Computed values

## β-Si3N4 [P63/m], H-vacancy pair (H_i–Va_N), charge -3, spin 1/2, on the N site with 3 Si at a mean 1.74 Å, about Cs symmetry, nucleus: N with 3 Si at 1.68 to 1.96 Å, 1.96 Å from the atom with the most spin, mean of 2 alike
DD-PBE0 on HSE06 geometries results
¹⁴N isotropic hyperfine coupling constant: 10.9 MHz
dipolar hyperfine coupling T of ¹⁴N (A∥ = A_iso + 2T): 0.97 MHz
e²Qq/h (¹⁴N): -2.00 MHz
site spin magnetisation (Voronoi-cell integration): 0.023 electrons